{"formula": "RuO3* → RuO2* + O* on Ru(0001) already carrying 5.9 × 10¹⁴ N adatoms/cm²", "case": "A = 1.02 nm²", "xc": "harmonic transition-state theory on r2SCAN+rVV10//rev-vdW-DF2", "remark": "the same calculation in rev-vdW-DF2 missed its lab check on clean surfaces' barriers; any barrier to entering the layer is left out", "log10 of the probability of reaction per impinging gas molecule at 300 °C, provided the layer does not block it": 0.0}
{"formula": "N2H4* → 2 NH2* on Cp-precovered Mo(110) (2.3 Cp/nm²)", "case": "A = 1.75 nm²", "xc": "harmonic transition-state theory on RPBE//rev-vdW-DF2", "remark": "any barrier to entering the layer is left out", "log10 of the probability of reaction per impinging gas molecule at 300 °C, provided the layer does not block it": -4.2}